Within vdW-DF2, (1,3-cyclohexadiene)(methylcyclopentadienyl)iridium adsorbed on bare Cu(111) (associative (non-dissociative) adsorption at 0.67 nm⁻²) (remark: the same calculation in r2SCAN+rVV10 missed its lab check; partly dissociated, with a bond stretched by over 18%) is found to have an adsorption energy (negative if bound) of -0.25 eV.